Calculated properties

AgNbO3 in R3c by MPB, on r2SCAN+rVV10 with the gap of HSE06 → min. pitch of two adjacent waveguides operating at 633 nm 737 nm